a-C<sub>15</sub>N<sub>42</sub>Si<sub>43</sub> (density 2.741 g/cm³) was studied in r²SCAN+rVV10 (remark: a learned potential made the glass), where its Young's modulus equals 234 GPa, its mean bond length equals 1.791 Å, its formation energy equals -0.638 eV/atom and its pressure equals -6.8 GPa. Within r²SCAN+rVV10, a-Si<sub>61</sub>H<sub>34</sub>O<sub>5</sub> (density 1.906 g/cm³) (remark: a learned potential made the glass) is found to have a Young's modulus of 56.5 GPa, a mean coordination of 3.84, a mean bond length of 2.283 Å, a formation energy of -0.0391 eV/atom and a pressure of 1.3 GPa. a-C<sub>51</sub>Si<sub>39</sub>O<sub>10</sub> (density 2.699 g/cm³) was studied in r²SCAN+rVV10 (remark: a learned potential made the glass), where its Young's modulus equals 240 GPa, its mean bond length equals 1.828 Å, its formation energy equals -0.101 eV/atom and its pressure equals -5.3 GPa. a-S<sub>41</sub>Ge<sub>34</sub>Se<sub>25</sub> was studied in r²SCAN+rVV10 (remark: a learned potential made the glass), where its Young's modulus equals 15.7 GPa, its mean coordination equals 2.66 and its formation energy equals -0.253 eV/atom. a-C<sub>6</sub>H<sub>29</sub>N<sub>18</sub>Si<sub>47</sub> (density 2.487 g/cm³) was studied in r²SCAN+rVV10 (remark: a learned potential made the glass), where its Young's modulus equals 136 GPa, its mean coordination equals 3.77, its mean bond length equals 2.016 Å, its formation energy equals -0.223 eV/atom and its pressure equals 7.5 GPa. Within r²SCAN+rVV10, amorphous C63Si37 at 2.632 g/cm³ (remark: a learned potential made the glass) is found to have a Young's modulus of 249 GPa, a mean bond length of 1.819 Å, a formation energy of 0.399 eV/atom and a pressure of -3.5 GPa. amorphous Si59N25H16 at 2.550 g/cm³ was studied in r²SCAN+rVV10 (remark: a learned potential made the glass), where its Young's modulus equals 140 GPa, its mean coordination equals 3.70, its mean bond length equals 2.035 Å, its formation energy equals -0.306 eV/atom and its pressure equals 4.4 GPa. Within r²SCAN+rVV10, a-H<sub>15</sub>N<sub>6</sub>Si<sub>79</sub> (density 2.151 g/cm³) (remark: a learned potential made the glass) is found to have a Young's modulus of 92.4 GPa, a mean coordination of 3.91, a mean bond length of 2.296 Å, a formation energy of 0.142 eV/atom and a pressure of -0.20 GPa. a-C<sub>19</sub>H<sub>34</sub>Si<sub>47</sub> (density 2.219 g/cm³) was studied in r²SCAN+rVV10 (remark: a learned potential made the glass), where its Young's modulus equals 109 GPa, its mean bond length equals 2.094 Å, its formation energy equals 0.116 eV/atom and its pressure equals 3.5 GPa. Within r²SCAN+rVV10, a-Si<sub>0.7</sub>N<sub>0.3</sub> (density 2.685 g/cm³) (remark: a learned potential made the glass) is found to have a Young's modulus of 167 GPa, a mean coordination of 3.71, a mean bond length of 2.060 Å, a formation energy of -0.363 eV/atom and a pressure of 0.46 GPa. a-C<sub>26</sub>Si<sub>74</sub> (density 2.389 g/cm³) was studied in r²SCAN+rVV10 (remark: a learned potential made the glass), where its Young's modulus equals 150 GPa, its mean bond length equals 2.153 Å, its formation energy equals 0.275 eV/atom and its pressure equals -6.1 GPa. Within r²SCAN+rVV10, a-B<sub>5</sub>H<sub>33</sub>N<sub>7</sub>Si<sub>55</sub> (density 2.171 g/cm³) (remark: a learned potential made the glass) is found to have a Young's modulus of 88.5 GPa, a mean coordination of 3.96, a mean bond length of 2.197 Å, a formation energy of 0.0698 eV/atom and a pressure of 3.8 GPa. Within r²SCAN+rVV10, a-Si<sub>70</sub>H<sub>24</sub>O<sub>6</sub> (density 2.123 g/cm³) (remark: a learned potential made the glass) is found to have a Young's modulus of 78.0 GPa, a mean coordination of 3.83, a mean bond length of 2.275 Å, a formation energy of -0.0379 eV/atom and a pressure of 2.3 GPa. a-C<sub>53</sub>H<sub>40</sub>Si<sub>7</sub> (density 2.168 g/cm³) was studied in r²SCAN+rVV10 (remark: a learned potential made the glass), where its Young's modulus equals 184 GPa, its mean bond length equals 1.617 Å, its formation energy equals 0.203 eV/atom and its pressure equals 10 GPa. Within r²SCAN+rVV10, a-B<sub>28</sub>C<sub>65</sub>H<sub>7</sub> (density 1.862 g/cm³) (remark: a learned potential made the glass) is found to have a Young's modulus of 169 GPa, a mean coordination of 3.30, a mean bond length of 1.528 Å, a formation energy of 0.412 eV/atom and a pressure of -2.4 GPa. Within r²SCAN+rVV10, a-B<sub>64</sub>H<sub>15</sub>Si<sub>14</sub>O<sub>7</sub> (density 2.290 g/cm³) (remark: a learned potential made the glass) is found to have a Young's modulus of 200 GPa, a mean coordination of 5.21, a mean bond length of 1.834 Å, a formation energy of -0.0257 eV/atom and a pressure of 1.5 GPa. Within r²SCAN+rVV10, amorphous Si48H27B16N9 at 2.027 g/cm³ (remark: a learned potential made the glass) is found to have a Young's modulus of 85.1 GPa, a mean coordination of 4.07, a mean bond length of 2.110 Å, a formation energy of 0.0198 eV/atom and a pressure of -0.083 GPa. Within r²SCAN+rVV10, a-H<sub>26</sub>Si<sub>74</sub> (density 2.096 g/cm³) (remark: a learned potential made the glass) is found to have a Young's modulus of 81.8 GPa, a mean coordination of 4.00, a mean bond length of 2.340 Å, a formation energy of 0.213 eV/atom and a pressure of 1.9 GPa. a-H<sub>12</sub>N<sub>16</sub>Si<sub>72</sub> (density 2.440 g/cm³) was studied in r²SCAN+rVV10 (remark: a learned potential made the glass), where its Young's modulus equals 125 GPa, its mean coordination equals 3.82, its mean bond length equals 2.173 Å, its formation energy equals -0.0762 eV/atom and its pressure equals 2.2 GPa. Within r²SCAN+rVV10, amorphous N40Si32H28 at 2.031 g/cm³ (remark: a learned potential made the glass) is found to have a Young's modulus of 86.6 GPa, a mean bond length of 1.749 Å, a formation energy of -0.737 eV/atom and a pressure of -1.3 GPa. Within r²SCAN+rVV10, amorphous H47Si45C8 at 2.000 g/cm³ (remark: a learned potential made the glass) is found to have a Young's modulus of 71.7 GPa, a mean coordination of 4.04, a mean bond length of 2.293 Å, a formation energy of 0.100 eV/atom and a pressure of 5.9 GPa. Within r²SCAN+rVV10, a-C<sub>64</sub>H<sub>5</sub>N<sub>11</sub>Si<sub>20</sub> (density 2.029 g/cm³) (remark: a learned potential made the glass) is found to have a Young's modulus of 140 GPa, a mean coordination of 3.17, a mean bond length of 1.645 Å, a formation energy of 0.275 eV/atom and a pressure of -2.9 GPa. Within r²SCAN+rVV10, a-B<sub>69</sub>H<sub>21</sub>N<sub>10</sub> (density 1.824 g/cm³) (remark: a learned potential made the glass) is found to have a Young's modulus of 163 GPa, a mean coordination of 5.22, a mean bond length of 1.744 Å, a formation energy of -0.0839 eV/atom and a pressure of -2.4 GPa. Within r²SCAN+rVV10, amorphous Si89B11 at 2.244 g/cm³ (remark: a learned potential made the glass) is found to have a Young's modulus of 116 GPa, a mean bond length of 2.299 Å, a formation energy of 0.302 eV/atom and a pressure of -2.3 GPa. Within r²SCAN+rVV10, a-N<sub>22</sub>Si<sub>78</sub> (density 2.442 g/cm³) (remark: a learned potential made the glass) is found to have a Young's modulus of 139 GPa, a mean coordination of 3.75, a mean bond length of 2.155 Å, a formation energy of -0.182 eV/atom and a pressure of -1.7 GPa. a-B<sub>73</sub>H<sub>10</sub>N<sub>17</sub> (density 2.500 g/cm³) was studied in r²SCAN+rVV10 (remark: a learned potential made the glass), where its Young's modulus equals 375 GPa, its mean coordination equals 5.03, its mean bond length equals 1.707 Å, its formation energy equals -0.147 eV/atom and its pressure equals 5.5 GPa. a-C<sub>11</sub>H<sub>28</sub>N<sub>28</sub>Si<sub>33</sub> (density 2.465 g/cm³) was studied in r²SCAN+rVV10 (remark: a learned potential made the glass), where its Young's modulus equals 171 GPa, its mean bond length equals 1.797 Å, its formation energy equals -0.539 eV/atom and its pressure equals 0.084 GPa. a-C<sub>0.7</sub>H<sub>0.3</sub> (density 2.425 g/cm³) was studied in r²SCAN+rVV10 (remark: a learned potential made the glass), where its Young's modulus equals 358 GPa, its mean coordination equals 3.50, its mean bond length equals 1.492 Å, its formation energy equals 0.307 eV/atom and its pressure equals 15 GPa. a-B<sub>64</sub>C<sub>7</sub>H<sub>15</sub>Si<sub>14</sub> (density 2.298 g/cm³) was studied in r²SCAN+rVV10 (remark: a learned potential made the glass), where its Young's modulus equals 213 GPa, its mean coordination equals 5.37, its mean bond length equals 1.833 Å, its formation energy equals 0.219 eV/atom and its pressure equals 3.0 GPa. a-H<sub>11</sub>Si<sub>89</sub> (density 2.149 g/cm³) was studied in r²SCAN+rVV10 (remark: a learned potential made the glass), where its Young's modulus equals 96.8 GPa, its mean coordination equals 3.98, its mean bond length equals 2.361 Å, its formation energy equals 0.248 eV/atom and its pressure equals -0.35 GPa. a-B<sub>55</sub>C<sub>45</sub> (density 2.836 g/cm³) was studied in r²SCAN+rVV10 (remark: a learned potential made the glass), where its Young's modulus equals 457 GPa, its mean coordination equals 4.65, its mean bond length equals 1.649 Å, its formation energy equals 0.398 eV/atom and its pressure equals 14 GPa. amorphous Si57N43 at 2.510 g/cm³ was studied in r²SCAN+rVV10 (remark: a learned potential made the glass), where its Young's modulus equals 166 GPa, its mean coordination equals 3.51, its mean bond length equals 1.927 Å, its formation energy equals -0.659 eV/atom and its pressure equals -5.0 GPa.